Calculated properties

According to r2SCAN+rVV10 with HSE06 band edges, Re(0001) on MgWO4(010) (wolframite structure) has an electron barrier of 0.71 eV.

At the r²SCAN level, amorphous HfSiO₄ with a crystalline WZr metal gate (remark: a learned potential made the glass) shows a work function of the parted electrode of 3.832 eV and a unrelaxed work of separation of 3.117 J/m².

At the r²SCAN level, Ge in place of Si at the interface of NiSi2(110) on Si(110) (0.8×10¹⁴ per cm²) (remark: an idealized interface; this method failed its lab check) shows a segregation energy (from the interior of Si) of -0.02 eV, a segregation energy (from the interior of NiSi2) of -0.45 eV and a shift of the electron barrier (doped less clean) of 0.00 eV.

According to r²SCAN, O (interstitial) at the boundary between the Si₀.₇₅Ge₀.₂₅ layer and the underlying Si(110) (sheet concentration of 0.6×10¹⁴ atoms/cm²) (remark: the alloy is an ordered stand-in) has a segregation energy (from the interior of Si) of -0.11 eV, a segregation energy (from the interior of Si0.75Ge0.25) of -0.01 eV and a shift of the band offsets (Si0.75Ge0.25 less Si) of -0.01 eV.